Calculated properties

ordered Hf$_{0.5}$Zr$_{0.5}$O$_2$ (space group #7), Ta dopant on a Hf site (Ta$_\text{Hf}$), net spin 0 μB at charge -3 and 1 μB at charge -4 / HISS + one-dimensional multiphonon theory with HSE06 coupling (remark: the carrier changes its orbital on the way; from an extrapolated curve; the repulsion is overstated; such values missed their lab check badly, and real capture can be far faster) / σ$_n$(T = 300 K) for direct multiphonon capture of an electron at a defect of charge -3: 1e-21 cm²
β-gallium sesquioxide, N–vacancy complex (N$_\text{O}$–V$_\text{O}$), on the O site with 3 Ga neighbours at a mean 1.91 Å and the O site with 4 Ga neighbours at a mean 2.01 Å, net spin 0 μB at charge +1 and 1 μB at charge 0, in a metastable form at charge +1 / r²SCAN + one-dimensional multiphonon theory with HSE06 coupling (remark: one charge is never the lowest (negative U); one vibration describes it poorly; the host also self-traps holes; such values missed their lab check badly, and real capture can be far faster) / direct non-radiative multiphonon capture cross-section for holes at 300 K, defect initially in charge state 0: 3.8e-18 cm²
beta-trisilicon tetranitride, H–H complex (H$_\text{i}$–H$_\text{i}$), net spin 1 μB at charge -1 and 0 μB at charge -2, in a metastable form at charge -2 / HISS + one-dimensional multiphonon theory with HSE06 coupling (remark: one charge is never the lowest (negative U); a lower electronic state was found; the pair isn't bound at some charges; such values missed their lab check badly, and real capture can be far faster) / σ$_n$(T = 300 K) for direct multiphonon capture of an electron at a defect of charge -1: 1.9e-21 cm²
4H-SiC (space group P63mc), Ge on Si's site next to a vacancy of Si, on the quasi-cubic site of Si and the quasi-cubic site of Si, net spin 2 μB at charge -2 and 1 μB at charge -3 / HSE06 + one-dimensional multiphonon theory (remark: the spin is unsure; the pair isn't bound at some charges; the carrier changes its orbital on the way; from an extrapolated curve; such values missed their lab check badly, and real capture can be far faster) / σ$_n$(T = 300 K) for direct multiphonon capture of an electron at a defect of charge -2: 8.5e-21 cm² / σ$_n$(T = 150 K) for direct multiphonon capture of an electron at a defect of charge -2: 7.5e-22 cm² / σ$_n$(T = 450 K) for direct multiphonon capture of an electron at a defect of charge -2: 2.5e-20 cm² / electron trapping coefficient at 300 K via direct multiphonon emission, trap charge state -2 prior to capture: 1.7e-13 cm³/s / E$_σ$ for electron capture near 300 K, initial charge state q = -2: 0.08 eV
diamond (carbon), substitutional Au dopant (Au$_\text{C}$), net spin 1 μB at charge +2 and 2 μB at charge +1 / r²SCAN + one-dimensional multiphonon theory with HSE06 coupling (remark: the spin is unsure; the carrier changes its orbital on the way; from an extrapolated curve; other routes probably dominate; such values missed their lab check badly, and real capture can be far faster) / direct non-radiative multiphonon capture cross-section for holes at 300 K, defect initially in charge state +1: 1.6e-18 cm²
α-aluminum(III) oxide, Tc dopant on an Al site (Tc$_\text{Al}$), net spin 1 μB at charge -1 and 0 μB at charge -2 / r²SCAN + one-dimensional multiphonon theory with HSE06 coupling (remark: a lower electronic state was found; such values missed their lab check badly, and real capture can be far faster) / σ$_n$(T = 300 K) for direct multiphonon capture of an electron at a defect of charge -1: 3.1e-18 cm²
rutile tin(IV) oxide (space group #136), vanadium dopant on a Sn site, net spin 1 μB at charge 0 and 2 μB at charge -1 / HSE06 + one-dimensional multiphonon theory (remark: other routes probably dominate; such values missed their lab check badly, and real capture can be far faster) / σ$_n$(T = 300 K) for direct multiphonon capture of an electron at a defect of charge 0: 2.1e-24 cm² / σ$_n$(T = 450 K) for direct multiphonon capture of an electron at a defect of charge 0: 4.9e-24 cm² / electron trapping coefficient at 300 K via direct multiphonon emission, trap charge state 0 prior to capture: 5e-17 cm³/s / E$_σ$ for electron capture near 300 K, initial charge state q = 0: 0.05 eV
bixbyite diindium trioxide, F–H complex (F$_\text{i}$–H$_\text{i}$), net spin 1 μB at charge +1 and 0 μB at charge 0 / HISS + one-dimensional multiphonon theory with HSE06 coupling (remark: the host also self-traps holes; from an extrapolated curve; such values missed their lab check badly, and real capture can be far faster) / direct non-radiative multiphonon capture cross-section for holes at 300 K, defect initially in charge state 0: 2.4e-15 cm²
monoclinic hafnium(IV) oxide, Y–H complex (Y$_\text{Hf}$–H$_\text{i}$), net spin 1 μB at charge -1 and 0 μB at charge -2, in a metastable form at charge -1 / HISS + one-dimensional multiphonon theory with HSE06 coupling (remark: one charge is never the lowest (negative U); the pair isn't bound at some charges; the host also self-traps holes; other routes probably dominate; depends on where the coupling is taken; such values missed their lab check badly, and real capture can be far faster) / direct non-radiative multiphonon capture cross-section for holes at 300 K, defect initially in charge state -2: 4e-18 cm²
anatase TiO2 (space group I41/amd), vacancy of Ti, net spin 2 μB at charge 0 and 1 μB at charge -1, in a metastable form at charge -1 / HISS + one-dimensional multiphonon theory with HSE06 coupling (remark: one charge is never the lowest (negative U); the host also self-traps holes; other routes probably dominate; such values missed their lab check badly, and real capture can be far faster) / direct non-radiative multiphonon capture cross-section for holes at 300 K, defect initially in charge state -1: 3.3e-17 cm²
quartz-type germanium(IV) oxide, N dopant on an O site (N$_\text{O}$), net spin 1 μB at charge 0 and 0 μB at charge -1 / r²SCAN + one-dimensional multiphonon theory with HSE06 coupling (remark: other routes probably dominate; such values missed their lab check badly, and real capture can be far faster) / σ$_n$(T = 300 K) for direct multiphonon capture of an electron at a defect of charge 0: 5.9e-18 cm²
magnesium monoxide (MgO), Hf dopant on a Mg site (Hf$_\text{Mg}$), net spin 0 μB at charge +2 and 1 μB at charge +1 / HISS + one-dimensional multiphonon theory with HSE06 coupling (remark: the carrier changes its orbital on the way; from an extrapolated curve; other routes probably dominate; such values missed their lab check badly, and real capture can be far faster) / σ$_n$(T = 300 K) for direct multiphonon capture of an electron at a defect of charge +2: 1e-16 cm²